DFT results

- Mo9Ge (P21/m): r2SCAN meta-GGA density 10.04 g/cm³, energy above competing phases 50 meV/atom, cohesive energy 5.47 eV/atom, states at Fermi level 0.45 per eV per atom
- Mo2LaO6 (Pc): r2SCAN+U shear modulus 75 GPa, Young's modulus 198 GPa
- VSnMnO6 (P2/c): HSE06+D3 calculated least direct gap 1.72 eV, density 5.68 g/cm³
- ReCr2O6 (P42/mnm): r2SCAN+U bulk modulus 237 GPa
- Be2PtFe (I4/mmm): r2SCAN meta-GGA largest atomic moment 2.68 μB, magnetisation 0.00 T, size of the spin polarisation at Fermi level 0.00 %, lead of parallel spins over the best other order -28 meV per magnetic atom
- MnNH (P4/nmm): r2SCAN+rVV10 net magnetic moment 0.0 μB/atom
- Mg2Ga2O5 (C2/m), no spin: r2SCAN meta-GGA formation energy -2.5 eV/atom
- TiAu2Si (P21/m): r2SCAN meta-GGA volume 16 Å³/atom
- Sr27Se20S6 (Immm): r2SCANh calculated band gap 0.4 eV
- Nb2TaN5 (Cmcm): G0W0 from r2SCAN (with r2SCAN's spin-orbit coupling added) calculated least direct gap by G0W0 with spin-orbit coupling 1.84 eV, calculated excess of the least direct gap over the band gap by G0W0 with spin-orbit coupling 0.24 eV
- Al2Fe4GeSi (P1): r2SCAN meta-GGA largest atomic moment 1.98 μB, magnetisation 0.81 T, size of the spin polarisation at Fermi level 45 %, lead of parallel spins over the best other order 37 meV per magnetic atom
- Mn3Al2Si (C2/m): r2SCAN meta-GGA bulk modulus 113 GPa
- SrGeIrO6 (P312): r2SCAN meta-GGA shear modulus 50 GPa, Young's modulus 131 GPa
- MgZrS3O12 (R3c): r2SCAN meta-GGA volume 15 Å³/atom
- GeSi2N4 (R-3m): r2SCAN meta-GGA formation energy -0.8 eV/atom
- ZnBaSbTe4 (P21/m): r2SCAN meta-GGA density 5.77 g/cm³, energy above competing phases 108 meV/atom, cohesive energy 2.88 eV/atom, states at Fermi level 0.15 per eV per atom